Calculated properties

We ran transition-state theory on optB88-vdW//r²SCAN+rVV10 on tricarbonyl(cycloheptatriene)molybdenum adsorbed on Cu2O(100) with 5.6 bridging OH per nm² (a model of copper's native oxide) (1.43 nm² cell, gas at 10 Pa) (remark: not checked against measurements) and found that its log10 of the fractional coverage of physisorbed or chemisorbed intact molecules in equilibrium with the gas at 250 °C, not counting reactions is -5.4.
When the gas-phase reaction TaF4(SH) → TaF4 + SH is calculated with CCSD(T)//PBE0-D3(BJ) (remark: not checked against measurements), the bond strength as the dissociation enthalpy at T = 298 K is 328.2 kJ/mol.
We ran ωB97X-D3(BJ) on gaseous BH3(py)⁺ (doublet, cation of: trihydrido(pyridine)boron) and found that its Hirshfeld charge on B is 0.14 e, its least positive Hirshfeld partial charge on a single terminal hydrogen at the boron center is -0.03 e, its Hirshfeld charge of the most positive terminal H attached to the central B is 0.09 e, its Hirshfeld charge on the pyridine ligand is 0.69 e, its net Hirshfeld spin population at the B site is 0.41 and its minimum Hirshfeld N_α − N_β for one terminal H on the central B is 0.02.
When the MoF₅* + Si* → MoF₄* + SiF* step on the (110) surface of Mo is calculated with rev-vdW-DF2 (remark: this method missed its lab check), the transition-state energy relative to the separately adsorbed reactants is 0.74 eV.
When an O atom (bonded to 1 In and 3 Zn at 1.94 to 2.14 Å) in amorphous In-Ga-Zn oxide (In:Ga:Zn = 1:1:4) (defect-free, quenched sample 4) is calculated with DFT-r2SCAN (remark: such values missed their lab check; a learned potential made the glass), the nuclear quadrupole coupling constant C_Q of ¹⁷O is 3.04 MHz and the EFG asymmetry parameter η is 0.53.
We ran transition-state theory on optB88-vdW//r²SCAN+rVV10 on the reaction N-H* + Hf(OtBu)4 → N-Hf(OtBu)3* + tBuOH (Hf(OtBu)4 = tetrakis(tert-butoxo)hafnium) on β-Si₃N₄(0001) with mixed OH/NH termination (6.0 and 6.0 groups per nm², respectively) (1.50 nm² cell, gas at 10 Pa) (remark: r2SCAN+rVV10 missed its lab check on sticking probabilities; a higher saddle may lie on the way; the slab has a lower form; with estimated vibrations) and found that its log10 of the rate constant from the adsorbed state in s⁻¹ at 250 °C is -4.9.
We ran ωB97M-V//ωB97X-D3(BJ) on gaseous AlMe2(GeH3) (name: (germyl)dimethylaluminium) and found that its contribution of germanium 4p atomic orbitals to the molecular orbital that loses an electron on vertical ionization is 44 %, its contribution of carbon 2p atomic orbitals to the molecular orbital that loses an electron on vertical ionization is 20 %, its contribution of aluminum 3p atomic orbitals to the molecular orbital that loses an electron on vertical ionization is 13 %, its contribution of hydrogen 1s atomic orbitals to the molecular orbital that loses an electron on vertical ionization is 13 %, its portion of the vertically ionised orbital falling outside the shells occupied in the free atoms is 4 % and its root-mean-square radius of the orbital emptied on vertical ionisation is 2.1 Å.
When an intact O₂ molecule in the interstitial space of amorphous In–Ga–Zn oxide (In/Ga/Zn = 1/1/2) (at a site beside a void where it rests at charge 0 as a triplet O2 molecule, with O bonded to no metal, and O bonded to no metal, Fermi level at the conduction band minimum, against O2 gas) is calculated with HISS (remark: a learned potential made the glass; not checked against measurements, and a related check on crystals missed; without dispersion; one site in one model), the E_f (q = 0) is 1.28 eV, the E_f (q = -1) is 0.48 eV and the E_f (q = -2) is -0.15 eV.
When an O atom (bonded to 1 In, 1 Ga and 1 Zn; 3.01 Å from the defect) at interstitial H (charge -1; as H on metal; nearest metals Zn at 1.7 Å, Zn at 1.8 Å, Zn at 3.5 Å, Ga at 3.6 Å and In at 3.7 Å) in low-density amorphous InGaZnO₄ (5.24 g/cm³) is calculated with HSE06 on r²SCAN geometries (remark: such values missed their lab check; a learned potential made the glass; usually not the lowest form at this charge; includes a lasting rearrangement of the glass), the nuclear quadrupole coupling constant C_Q of ¹⁷O is 5.59 MHz.
When a free-standing (101) slab of tetragonal (P42/nmc) ZrO₂ with 5 cation layers (indexed on a 3.6 × 3.6 × 5.2 Å cell, with 1 HCl taken up on each face per 45 Å² cell) is calculated with r²SCAN+rVV10 (remark: not checked against measurements), the surface formation energy (mean of both faces, relative to the crystal and free HCl at 0 K) is 0.7 J/m2, the energy measured from the monoclinic (P21/c) bulk and a reservoir of free HCl at 0 K is 267.2 meV per cation, the energy of the parent bulk crystal relative to the bulk monoclinic (P21/c) phase is 60.9 meV per cation and the adsorption energy per HCl relative to the bare film (negative if favorable) is -2.083 eV.
When Ge in place of one Si atom 2.5 Å below the Si-terminated tetragonal MoSi2(112) surface is calculated with rev-vdW-DF2, the perpendicular height of germanium measured from the outermost atoms of the clean surface is -2.45 Å, the off-site displacement of Ge is 0.03 Å, the Ge–Si NN distance is 2.54 Å, the Ge–Mo NN distance is 2.60 Å, the Bader net atomic charge Q(Ge) is -0.16 e and the maximum host-atom displacement Δr_max is 0.08 Å.
When iron substituting for hafnium in monoclinic HfO₂ (charge +2, spin 3, about C1 symmetry, nucleus: O with 1 Fe at 1.85 Å and 2 Hf at 2.10 Å, 1.85 Å from the atom with the most spin) is calculated with DD-PBE0 on HSE06 geometries (remark: a lower, rearranged state exists), the ¹⁷O isotropic hyperfine coupling constant is -2.32 MHz, the ¹⁷O anisotropic hfi parameter (A∥ − a)/2 is 3.07 MHz, the ¹⁷O NQCC is -5.37 MHz and the spin-up minus spin-down electron count in the atom's Voronoi cell is 0.005 electrons.
We ran DFT-r2SCAN on the (104)[010] symmetric tilt GB in C11b-structure WSi₂ and found that its minimum Si-Si distance is 2.35 Å, its d_min(Si-W) is 2.31 Å and its minimum W-W distance is 3.01 Å.
When molybdenum substituting for cadmium in cubic CdS [F4̄3m] (with the pure elements as reservoirs) is calculated with DFT-HSE06 (remark: a hybrid suits this metal reservoir poorly; not checked against measurements), the midgap formation energy is 1.50 eV, the preferred defect charge q with the electron chemical potential at mid-gap is 2 e, the formation energy (charge +2, Fermi level at VBM) is -0.61 eV, the formation energy (charge +1, Fermi level at VBM) is 0.72 eV and the formation energy (charge 0, Fermi level at VBM) is 2.68 eV.
When Cu₃Sn [P6₃/mmc] is calculated with RPBE (remark: not checked against measurements), the product of bulk resistivity and electron mean free path for current along a, with constant mean free path is 10.6 ×10⁻¹⁶ Ω m², the c-axis ρ₀λ figure of merit in the constant-mean-free-path approximation is 10.3 ×10⁻¹⁶ Ω m² and the direction-averaged ρ₀λ product (constant mean free path approximation) is 10.5 ×10⁻¹⁶ Ω m².
We ran scalar-relativistic MP2 on a free pair of neutral germanium and rhodium atoms (lowest electronic state found, spin-unrestricted) (remark: unlike r2SCAN's) and found that its net number of unpaired electrons at 1 Å is 1.
We ran r²SCAN ΔSCF on HSE06 geometries on a Si atom (bonded to 3 Si at 2.35 to 2.41 Å; 0.0 Å from the defect's centre; 0.9 Å into the Si from the interface) at a Si dangling bond (backed by three Si, a model of the Pb1 centre) (charge -1; 0.9 Å into the Si from the interface) in a stack of Si(001)–SiO₂ interface model 2 (remark: atoms' shifts narrowly missed their lab check; one small model of the interface; the frozen core made Si's shifts 12% too large in test molecules) and found that its Si 2p BE shift (zero at the mean line inside defect-free Si) is -1.49 eV.
We ran r²SCAN + transition-state theory with r²SCAN vibrations on Al₄Ca [I4/mmm] (stoichiometric crystal) (remark: this method missed its lab check on diffusion in compounds; a lower path may exist) and found that its E_a of Ca net-transport diffusivity (not tracer) at 300 °C, ⊥ c is 3.08 eV, its log10 D of Ca (D in cm²/s, net transport, not tracer) at 100 °C, perpendicular to the c axis is -43.5, its log10 D of Ca (D in cm²/s, net transport, not tracer) at 300 °C, perpendicular to the c axis is -28.9, its log10 D of Ca (D in cm²/s, net transport, not tracer) at 400 °C, perpendicular to the c axis is -24.9, its pre-exponential factor of the net-transport (non-tracer) diffusion coefficient of Ca in the basal plane is 0.02 cm²/s and its activation volume for net-transport (non-tracer) diffusion of Ca in the basal plane is 1.70 atomic volumes.
When an aluminum vacancy next to germanium substituting for aluminum in α-Al₂O₃ (charge -2, atom: O with 3 Al at 1.76 to 1.84 Å, 2.1 Å from the defect) is calculated with DFT-r2SCAN, the O Bader charge q (ground state) is -1.65 e and the Δq_Bader(O) relative to the pristine bulk is 0.03 e.
When the band of the symmetric C-H stretch of CH2 bonded to two C (one mode per cell) at the reacting site after the step O-H* + Ru(EtCp)(dmpd) → O-Ru(EtCp)* + Hdmpd (dmpd = 2,4-dimethylpentadienyl) on SiO₂(101) (α-cristobalite, 4.9 single silanols/nm²) (1.6 nm² cell) is calculated with DFT-PBEsol (remark: such values missed their lab check in r2SCAN+rVV10; the product may have lower forms), the harm. freq. is 2919 cm-1.
When the hydrogen interstitial next to phosphorus substituting for silicon in 4H-SiC [P6₃mc] (4H polytype, charge 0, on the Si site with 4 C at 1.89 to 1.90 Å, atom: C with 1 P at 1.84 Å and 3 Si at 1.89 to 1.92 Å, 1.8 Å from the defect) is calculated with HSE06 ΔSCF on r²SCAN geometries (remark: such values missed their lab check), the C 1s BE shift referenced to the same crystallographic site in the pristine host is 0.54 eV and the C 1s binding energy minus its site-averaged value in the defect-free lattice is 0.51 eV.
When gaseous HfCp(OH)2⁺ (singlet, cation of: (cyclopentadienyl)dihydroxohafnium) is calculated with ωB97X-D3(BJ), the shortest Hf–C bond length (central atom to ligand) is 2.445 Å, the longest center-to-ligand Hf–C distance is 2.474 Å, the distance between the central Hf atom and a coordinating O atom is 1.892 Å, the Cg–Hf–O angle (Cg = Cp ring centroid) is 123 degrees and the θ(O–Hf–O) is 114 degrees.
We ran CCSD(T) with measured sublimation enthalpies and rev-vdW-DF2's formation energy of the solid on the reaction NbCp(CO)4(g) + 2 SiHCl3(g) + 17/6 H2(g) → NbSi2(s) + 5/3 CH3CCH(g) + 4 CO(g) + 6 HCl(g) and found that its Δ_rH(298 K) is 6.79 eV.
When atomic F adsorbed on GaAs(100)-(2×2), ending in As-S pairs (coverage 0.78 per nm²) is calculated with r²SCAN+rVV10 (remark: a bond of the surface opens), the shortest adsorbate–surface F–Ga distance is 1.81 Å.
We ran PBE0-D3(BJ)/SMD//B3LYP-D4 with no outer waters on the aqueous equilibrium [In(H2O)6]³⁺ + CH2N5⁻ ⇌ [In(CH3N5)(OH)(H2O)4]²⁺ + H2O (ligand, in any protonation state: 5-aminotetrazolate) (remark: the same calculation in ωB97M-V/SMD missed its lab check; the method's mean absolute error on like measurements is 8.8 log units) and found that its binding constant expressed as log10 K at 25 °C is 13.8.
When the aqueous conversion of [MoO2(C2H4NO2)(OH)(H2O)] (distorted octahedral, singlet, ligand bound by 1 amine N and 1 carboxyl O) to [MoO2(C2H4NO2)(OH)] (trigonal bipyramidal, singlet, ligand bound by 1 amine N and 1 carboxyl O) (balanced by liquid water; ligand, in any protonation state: glycinate) is calculated with ωB97M-V/SMD//B3LYP-D4 with no outer waters (remark: not checked against measurements), the ΔG⦵ at 25 °C is 4.9 kJ/mol.
We ran DD-RSH-CAM on the zinc interstitial in wurtzite InN [P6₃mc] (remark: a further charge may be stable; a lower state may be missing; this method missed its lab check) and found that its highest stable charge state is 2 e and its lowest thermodynamically stable charge state is 0.00 e.
We ran r²SCAN+rVV10 on wurtzite GaN with In on 8.33% of the cation sites ((0001) film at +2% biaxial strain, one quasi-random Ga44In4N48 cell) and found that its mean Bader charge on Ga atoms is 1.66 e, its mean Bader charge on In atoms is 1.58 e and its mean Bader charge on N atoms is -1.65 e.
We ran r²SCAN ΔSCF on r²SCAN+rVV10 geometries on a surface Ni atom (bonded to 8 Ni; level with the surface's top heavy atom; one of 16 alike) of bare Ni(100) (remark: about the mean of a spin-split line) and found that its ΔBE(Ni 2p3/2) vs. the substrate peak is -0.60 eV, its initial-state contribution to the Ni 2p3/2 core-level shift relative to the substrate peak is -0.56 eV and its relaxation contribution to the Ni 2p3/2 chemical shift with respect to the substrate peak is -0.04 eV.
When a surface Al atom (bonded to 6 Ru and 3 Al, and to S of the adsorbate; 0.2 Å below the adsorbate-free surface's top heavy atom) beside intact adsorbed thiophene on clean RuAl(110) (coverage 1.00 per nm²) is calculated with PBEsol ΔSCF on r²SCAN+rVV10 geometries (remark: its lab check passed, but had no case like this; its calibration, in a metal, may not carry over; at best metastable, as a reacted form is lower), the Fermi-referenced Al 2p3/2 XPS binding energy calibrated to a single measured peak is 72.25 eV.
When a free pair of neutral vanadium and palladium atoms (lowest electronic state found, relative to the separate atoms) is calculated with scalar-relativistic ωB97M-V (remark: not checked against measurements), the two-body interaction energy at 0.25 Å separation is 10804.1 eV, the two-body interaction energy at 0.3 Å separation is 7050.9 eV, the two-body interaction energy at 0.35 Å separation is 4728.3 eV, the two-body interaction energy at 0.4 Å separation is 3303.3 eV, the two-body interaction energy at 0.45 Å separation is 2374.5 eV and the two-body interaction energy at 0.5 Å separation is 1751.1 eV.
We ran HSE06 on r²SCAN+rVV10 geometries on polar orthorhombic (Pca21) ZrO₂ with Sc on 3.12% of the cation sites and Ta on 3.12% of the cation sites (stress-free, one quasi-random Zr30ScTaO64 cell) (remark: not checked against measurements) and found that its calculated band gap (counting any defect levels) is 5.2 eV.